Simulation summary

We ran DD-PBE0 on HSE06 geometries on the Hf_Al-Si_Al associate in theta-Al2O3 (charge -1, spin 1/2, on the Al site with 4 O at a mean 1.77 Å and the Al site with 6 O at a mean 1.93 Å, about Cs symmetry, nucleus: Al with 4 O at 1.76 to 1.81 Å, 2.98 Å from the atom with the most spin, mean of 2 alike) and found that its ²⁷Al C_Q is -5.58 MHz and its integrated spin magnetization in the atom's Voronoi volume is 0.162 electrons. We ran DD-PBE0 on HSE06 geometries on the Y_Al-Zn_Al associate in AlN (charge 0, spin 1/2, about Cs symmetry, nucleus: Al with 4 N at 1.85 to 1.89 Å, 1.87 Å from the atom with the most spin, mean of 2 alike) and found that its ²⁷Al C_Q is -4.78 MHz and its integrated spin magnetization in the atom's Voronoi volume is -0.003 electrons.